Computed values

DFT (r2SCAN) gives an O atom (bonded to 3 In and 1 Zn; to 2 In and 1 Zn without the defect; 3.21 Å from the defect) at interstitial H (charge -1; as a hydroxyl; nearest metals Zn at 2.3 Å, Zn at 2.5 Å, Zn at 2.6 Å, In at 2.7 Å and Ga at 3.3 Å) in amorphous InGaZnO4 (a-InGaZnO4) (remark: not checked against measurements; a learned potential made the glass; it may ionize in a larger cell; metals trap two of the electrons, and in HSE06 such forms are almost never as stable as charge +1; without the cell's charged background, about 0.2 eV higher per unit of positive charge; with the core hole its sign may differ) an initial-state O 1s binding-energy shift (relative to its element's mean in the defect-free film) of 0.03 eV and an initial-state O 1s binding-energy shift (relative to the same atom without the defect) of 0.58 eV.